Simulation summary

TaIr (Pmma) by PBE → modulus of rigidity 96 GPa, modulus of elasticity 257 GPa
Zr2N2S (P-3m1) by r2SCAN → modulus of rigidity 85 GPa, modulus of elasticity 218 GPa